Calculated properties

Task: estimate the r2SCANh result for Y2VAsO8 in I-4.
Answer: energy of mixing ΔE_mix (reference states: YVO4 and YAsO4, both in space group I41/a) -1.478 meV/atom